| Formula | Symmetry | System | Functional | Remark | Result |
|---|---|---|---|---|---|
| AlGa4InAs6 | P3m1, trigonal | - | DFT (PBEsol) | - | modulus of rigidity (Hill average) 37.61 GPa; Hill Young's modulus EH 94.95 GPa; elastic tensor component C11 121.5 GPa; elastic tensor component C12 44.42 GPa; elastic tensor component C13 30.41 GPa |
| GaSb3Se3Te3 | Pm, monoclinic | - | r²SCAN+rVV10 | - | lowest optical phonon frequency at Γ (imaginary shown as negative) -50.27 cm-1 |
| AgSnSb | P4/nmm, tetragonal | - | r2SCAN meta-GGA | - | electronic DOS in a window of about ±0.2 eV centered on the Fermi energy 0.313 states/eV per atom |
| AgNi2Ta | P4/mmm, tetragonal | keeping the VNi2Ag lattice | DFT (PBEsol) | without LO-TO splitting | ω_max(Γ) 281 cm-1 |
| Al3Cu6MoTa2 | Cmmm, orthorhombic | - | r2SCAN meta-GGA | - | electronic DOS in a window of about ±0.4 eV centered on the Fermi energy 0.390 states/eV per atom; frequency of the highest optical mode at Γ in the computed cell 362.6 cm-1; mixing enthalpy with respect to P4/mmm TaCu2Al and P4/mmm MoCu2Al -21.20 meV per atom |
| ruthenium(IV) oxide (RuO2) | P42/mnm, tetragonal | +1.5% strain along [100], no Poisson relaxation | r²SCAN+SOC | - | electronic DOS in a window of about ±0.2 eV centered on the Fermi energy 0.520 states/eV per atom; E_strained − E_unstrained 2.329 meV per atom; uniaxial stress (tension positive) 4.824 GPa |
| CaLaCuGa | F-43m | - | vdW-DF-C09 | without LO-TO splitting | ω_max(Γ) 184 cm-1 |
| Mg3Sr2O5 | Immm, orthorhombic | uniaxial [001] strain of +1.6% | rVV10 | - | E_strained − E_unstrained 1.696 meV per atom; uniaxial stress (tension positive) 2.697 GPa |
| LaCo2Al | R-3m | - | DFT (PBEsol) | doubtful: it relaxed to a cell whose proportions differ from the given one's by over 8% | electronic DOS in a window of about ±0.2 eV centered on the Fermi energy 1.027 states/eV per atom; average band velocity magnitude at EF 2.421 10⁵ m/s; spin polarisation in the vicinity of the Fermi level -32.11 %; modulus of rigidity (Hill average) 39.06 GPa; Hill Young's modulus EH 102.5 GPa; elastic tensor component C11 179.2 GPa |
| ZrTiGe2As2 | P4mm, tetragonal | - | OFR2 | - | theoretical electronic band gap 0.0 eV |
| VNi | Pm-3m, cubic | keeping the MoV lattice | r²SCAN+rVV10 | - | magnetization M 1.4 μ_B/atom |
| HgCoC4N4Se3S | P1, triclinic | - | evGW0@r²SCAN | - | theoretical electronic band gap 3.5 eV |
| MgCaS2O8 | P-3m1, trigonal | - | HSE06 hybrid DFT | - | ΔEf -2.2 eV atom⁻¹ |
| TiSn4S4Se6 | P3m1, trigonal | - | DFT-LDA | doubtful: the gap is so narrow that the bands may be inverted | electron effective mass 0.67 m_e |
| Cd4CsP2As | P4/mmm, tetragonal | - | LDA (VWN) | - | electron effective mass 0.05 m_e |
| B6NP5 | P3m1, trigonal | - | DFT (PBEsol) | - | transverse elastic wave velocity in the polycrystal 6.769 km/s; elastic-constant Debye temperature TD 1011 K |
| MoPtAl2 | P4/mmm | on the lattice of MoCuAl2 | optB88-vdW | - | theoretical electronic band gap 0.0 eV |
| WTaGe | P4/nmm, tetragonal | - | r2SCAN meta-GGA | - | electronic DOS in a window of about ±0.2 eV centered on the Fermi energy 0.618 states/eV per atom; free-carrier plasma energy averaged over all directions 4.293 eV; intraband plasma energy for polarisation parallel to the basal plane 4.849 eV; ωp ∥ c 2.874 eV; ρ0λ averaged over transport directions 12.07 10⁻¹⁶ Ω m²; ρ0λ within the basal plane 9.866 10⁻¹⁶ Ω m² |
| MoZrSe3Te | P3m1, trigonal | - | rVV10 | - | ΔEf -0.7 eV atom⁻¹ |
| Ga4SiO8 | C2/m, monoclinic | - | DFT (PBEsol) | - | frequency of the highest optical mode at Γ in the computed cell 840.6 cm-1 |
| Sc2ZrTiAg8 | I4/mmm | - | r2SCAN meta-GGA | - | electronic DOS in a window of about ±0.4 eV centered on the Fermi energy 0.378 states/eV per atom; spin polarisation in the vicinity of the Fermi level 9.67 %; maximum spin magnetic moment on a single atom 1.102 μB |
| HfBaSb2 | R-3m, rhombohedral | - | r2SCAN meta-GGA | - | density 7.193 g/cm3; ⟨dNN⟩ 3.084 Å; lattice parameter a 4.362 Å; lattice parameter c 23.51 Å; average nearest-neighbor distance at the 3-coordinate Sb site 2.961 Å |
| SnZnAg2Te4 | I-42m, tetragonal | - | r²SCAN+D3(BJ)-ATM | - | volume per atom 32 Å³/atom |
| Ga2AlPSb2 | I-4m2 | - | HSE06 hybrid DFT | - | theoretical smallest direct gap 1.253 eV |
| HgZn2LaSi | I4mm, tetragonal | - | BLYP | - | volume per atom 21 Å³/atom |
| CdPb2S3 | P-3m1, trigonal | - | DFT (PBEsol) | doubtful | electron effective mass 0.26 m_e |
| AlZnCuIr | I-4m2, tetragonal | - | r²SCAN+SOC | - | theoretical electronic band gap 0.0 eV |
| Al3In4N6As | R3m, rhombohedral | - | PBEsol+D3(BJ) | - | electronic DOS in a window of about ±0.4 eV centered on the Fermi energy 0.056 states/eV per atom |
| TiBaAs2O8 | P-3m1, trigonal | - | r2SCAN meta-GGA | - | ΔEf -2.3 eV atom⁻¹ |
| Al2NP | R3m, rhombohedral | -1.2% equibiaxial strain in (0001) | r²SCAN+D3(BJ) | - | volume per atom 15 Å³/atom |
| MnP-type PdSi | Pnma | -1% biaxial strain in the (001) plane | r2SCAN meta-GGA | - | electronic DOS in a window of about ±0.2 eV centered on the Fermi energy 0.263 states/eV per atom; E_strained − E_unstrained 2.093 meV per atom; average in-plane stress (σxx + σyy)/2 (tensile > 0) -2.284 GPa |
| GaLiSeS | I212121, orthorhombic | - | HISS+SOC | - | hole effective mass (harmonic mean over directions) 0.539 m_e; modulus of rigidity (Hill average) 23.63 GPa; Hill Young's modulus EH 60.62 GPa; frequency of the highest optical mode at Γ in the computed cell 365.9 cm-1; mixing enthalpy with respect to I-42d LiGaS2 and I-42d LiGaSe2 5.769 meV per atom; Poisson's ratio (Voigt–Reuss–Hill average) 0.283 |